Simulation summary

HSE06+D3(BJ) run on C4H2N2O4 (space group P2_1/c), at 1.5 GPa finished: calculated Eg^dir = 3.767 eV
MACE-MPA-0 (machine-learned potential) run on In6GaAs7 (space group R3) finished: G_Hill = 21.69 GPa, VRH Young's modulus = 57.32 GPa, C11 = 89.23 GPa, C12 = 38.60 GPa, C13 = 32.20 GPa, C33 = 96.14 GPa
MACE-MPA-0 (machine-learned potential) run on Co4Pd4Ni (space group I4/mmm) finished: volume per atom = 13 Å^3/atom
r2SCAN run on Ag2ZnSiSe2Te2 (space group C2) finished: conduction-band effective mass = 0.11 m_0
DSH run on coesite (silica), +1.6% (010) biaxial strain finished: calculated energy gap = 10.0 eV; vs observed: unstrained SiO2 (phase not stated): band gap = 9.0 eV (indirect)
LDA run on ordered GeS0.75Te0.25 (space group Amm2) (remark: doubtful: it relaxed to a cell whose proportions differ from the given one's by over 8%) finished: volume per atom = 20 Å^3/atom
r2SCAN run on Hf4O (space group Pm-3m) finished: volume per atom = 18 Å^3/atom
PET-OMat-S (machine-learned potential) run on CuAgHgSiSe2Te2 (space group C2) finished: lowest optical-branch frequency at the BZ center (negative for an imaginary mode) = 16.35 cm⁻¹